Calculated properties

PBEsol gives a (100)-cut slab of Ag5Al3 (~9 Å slab cut parallel to {103} of the tetragonal parent structure, with Au occupying the outermost Ag sites) an average DOS within approximately ±0.2 eV of the Fermi level of 0.329 states/eV per atom.
r2SCAN+rVV10 gives SnGe4Si9 (space group R3m) an average DOS within approximately ±0.4 eV of the Fermi level of 0.068 states/eV per atom.
TM predicts that 1T-HfTe2 has an average DOS within approximately ±0.4 eV of the Fermi level of 0.238 states/eV per atom.
HISS+SOC predicts that the (100) face of In6Ga2Bi (space group C2/m) (film thickness 9.6 Å) has a vacuum work function of 4.02 eV.
r²SCAN predicts that a neutral vacancy on the In sublattice (VIn) (site 2 of 6) in In6PAs4Sb (space group P3m1) (36-site supercell) (remark: doubtful: the moment doesn't fit the electron count, so bands are partly filled on this k-mesh) has a total magnetization of the cell of 1.667 Bohr magnetons and a highest spin moment of any atom of 0.336 Bohr magnetons.
PET-OMAD-S (machine-learned potential) gives AgSn (space group I4/m) a formation enthalpy of 0.02 eV atom⁻¹.
r2SCAN+SOC predicts that a Re-on-Sc substitution (ReSc) in NaCl-type ScSe (sublattice concentration 1/16) has an average DOS within approximately ±0.4 eV of the Fermi level of 0.561 states/eV per atom.
vdW-DF2 gives the (10-10) surface of Mg6Ir2Rh (space group P-3m1) (7.8 Å film) (remark: doubtful: it includes the strain energy of another functional's geometry) an E_surf of 1.28 J m-2.
OFR2 gives In4Ga (space group P-1) an average DOS within approximately ±0.4 eV of the Fermi level of 0.422 states/eV per atom.
r²SCAN predicts that AgIn2SbSe2 (space group I-4m2) has a mean atomic volume of 30.5 Å³ per atom.
r²SCAN predicts that the (101) face of YTi2S4I (space group P4/mmm) (film thickness 4.1 Å) has an average DOS within approximately ±0.2 eV of the Fermi level of 0.842 states/eV per atom.
HISS gives the (110) face of Nb5Pd4Au (space group P4/mmm) (film thickness 3.9 Å) a vacuum work function of 4.09 eV.
HLE17 predicts that CsRbBr2F2 (space group Cmcm) has an electron band mass of 2.66 m_0.
PBEsol predicts that neutral Sc on the Ru site (ScRu) (site 2 of 3) in Sc6Ru5Fe (space group Immm) (24-site supercell) has an average DOS within approximately ±0.4 eV of the Fermi level of 0.900 states/eV per atom, a spin polarization near the Fermi level of -12.37 %, a total magnetization of the cell of 0.555 Bohr magnetons and a highest spin moment of any atom of 0.415 Bohr magnetons.
PBEsol predicts that a neutral Si vacancy (site 4 of 5) in Sn3Ge4Si5 (space group Pm) (24-atom cell, from the pure elements) has a defect formation enthalpy ΔHf of 1.57 eV.
HSE06+D3(BJ) predicts that an I-on-Se substitution (ISe) (site 2 of 3) in InGa3TeSe3 (space group P3m1) (sublattice concentration 1/12) has a theoretical energy separation between the highest filled and lowest empty states of 0.000 eV.